Calculated properties

At the r2SCAN on HSE06 geometries level, the (Nb_{Hf}–V_{O}) defect complex in m-HfO2 (charge -2, spin 1/2, on the O site with 4 Hf at a mean 2.20 Å, about C1 symmetry, nucleus: O with 3 Hf at 2.12 to 2.15 Å and 1 Nb at 2.26 Å, 2.26 Å from the atom with the most spin) (remark: in a test radical the isotropic part was over 25% off the all-electron value) shows a ¹⁷O isotropic hyperfine coupling constant of -6.43 MHz and a ¹⁷O anisotropic HFCC A_aniso (A∥ = A_iso + 2A_aniso) of -3.87 MHz. According to PBEsol on HSE06 geometries, Bi on Zr's site in monoclinic ZrO2 in P21/c (charge 0, spin 1/2, about C1 symmetry, nucleus: O with 3 Zr at 2.16 to 2.27 Å and 1 Bi at 2.28 Å, 2.28 Å from the atom with the most spin) (remark: this charge is never the stable one) has a ¹⁷O isotropic hyperfine coupling constant of -17.3 MHz, a ¹⁷O anisotropic HFCC A_aniso (A∥ = A_iso + 2A_aniso) of -13.8 MHz, a C_Q(¹⁷O) of -1.94 MHz and a local spin population from Voronoi analysis of 0.091 electrons. According to r2SCAN on HSE06 geometries, the (Ge_{Al}–O_{i}) defect complex in sapphire (Al2O3) (charge 0, spin 1/2, about C1 symmetry, nucleus: O with 4 Al at 1.82 to 1.99 Å, 2.16 Å from the atom with the most spin) (remark: this charge is never the stable one; in a test radical the isotropic part was over 25% off the all-electron value) has a ¹⁷O isotropic hyperfine coupling constant of -33.0 MHz and a ¹⁷O anisotropic HFCC A_aniso (A∥ = A_iso + 2A_aniso) of -8.78 MHz. At the DFT-HSE06 level, Zn on Ge's site in rutile GeO2 in P42/mnm (charge +1, spin 3/2, about C2h symmetry, nucleus: O with 2 Ge at 1.84 to 1.89 Å and 1 Zn at 1.95 Å, 2.53 Å from the atom with the most spin, mean of 2 alike) shows a ¹⁷O isotropic hyperfine coupling constant of -11.0 MHz, a ¹⁷O anisotropic HFCC A_aniso (A∥ = A_iso + 2A_aniso) of -11.0 MHz, a C_Q(¹⁷O) of 9.28 MHz, an EFG asymmetry parameter η of 0.10, a local spin population from Voronoi analysis of 0.199 electrons and a s-orbital spin population in the atom's PAW sphere of 0.006 electrons. At the DD-PBE0 on HSE06 geometries level, the (In_{Ga}–O_{i}) defect complex in monoclinic Ga2O3 (charge -1, spin 1/2, on the Ga site with 6 O at a mean 2.00 Å, about C1 symmetry, nucleus: O with 2 Ga at 2.02 to 2.10 Å, 2 O at 2.15 to 2.16 Å and 1 In at 2.29 Å, part of the defect and with the most spin) (remark: this charge is never the stable one) shows a ¹⁷O isotropic hyperfine coupling constant of -37.9 MHz, a ¹⁷O anisotropic HFCC A_aniso (A∥ = A_iso + 2A_aniso) of -113 MHz, a C_Q(¹⁷O) of -10.1 MHz and a local spin population from Voronoi analysis of 0.678 electrons. According to r2SCAN on HSE06 geometries, the (Al_{Si}–Si_{Hf}) defect complex in Hf1 O4 Si1 in I4_1/amd, tetragonal (charge 0, spin 1/2, about C1 symmetry, nucleus: O with 2 Si at 1.64 to 1.93 Å and 1 Hf at 2.19 Å, 2.48 Å from the atom with the most spin) (remark: a lower, rearranged state exists; in a test radical the isotropic part was over 25% off the all-electron value) has a ¹⁷O isotropic hyperfine coupling constant of -10.8 MHz and a ¹⁷O anisotropic HFCC A_aniso (A∥ = A_iso + 2A_aniso) of -2.86 MHz. At the r2SCAN on HSE06 geometries level, the (Ga_{Si}–Ge_{Si}) defect complex in alpha-quartz SiO2 in P3_221, trigonal (charge 0, spin 1/2, about C1 symmetry, nucleus: O with 1 Si at 1.60 Å and 1 Ga at 1.78 Å, 2.75 Å from the atom with the most spin) (remark: HSE06, which gave the structure, may spread the hole too far; in a test radical the isotropic part was over 25% off the all-electron value) shows a ¹⁷O isotropic hyperfine coupling constant of -16.3 MHz and a ¹⁷O anisotropic HFCC A_aniso (A∥ = A_iso + 2A_aniso) of -18.0 MHz. At the PBEsol on HSE06 geometries level, interstitial O next to interstitial O in hexagonal La2O3 in P-3m1 (charge -1, spin 1/2, about C1 symmetry, nucleus: O with 6 O at 2.41 to 2.65 Å and 6 La at 2.53 to 2.72 Å, part of the defect and with the most spin) (remark: this charge is never the stable one) shows a ¹⁷O isotropic hyperfine coupling constant of -24.5 MHz, a ¹⁷O anisotropic HFCC A_aniso (A∥ = A_iso + 2A_aniso) of -89.3 MHz, a C_Q(¹⁷O) of -10.0 MHz and a local spin population from Voronoi analysis of 0.593 electrons. At the r2SCAN on HSE06 geometries level, the (C_{O}–Si_{Hf}) defect complex in ordered Hf0.5Zr0.5O2 in Pc, monoclinic (polar orthorhombic phase, Hf and Zr in alternate (001) planes, charge -1, spin 1/2, on the O site with 2 Hf and 2 Zr at a mean 2.19 Å, about C1 symmetry, nucleus: O with 2 Zr at 2.03 to 2.12 Å and 1 Hf at 2.04 Å, 2.48 Å from the atom with the most spin) (remark: this charge is never the stable one; in a test radical the isotropic part was over 25% off the all-electron value) shows a ¹⁷O isotropic hyperfine coupling constant of -44.6 MHz and a ¹⁷O anisotropic HFCC A_aniso (A∥ = A_iso + 2A_aniso) of -9.79 MHz. At the r2SCAN on HSE06 geometries level, La on Zr's site next to La on Zr's site in ZrSiO4 in I41/amd (charge +2, spin 2, about C2 symmetry, nucleus: O with 1 Si at 1.65 Å and 1 Zr at 2.12 Å, with the most spin, mean of 2 alike) (remark: the defect's images may have set the spin's place; in a test radical the isotropic part was over 25% off the all-electron value) shows a ¹⁷O isotropic hyperfine coupling constant of -18.7 MHz and a ¹⁷O anisotropic HFCC A_aniso (A∥ = A_iso + 2A_aniso) of -21.1 MHz.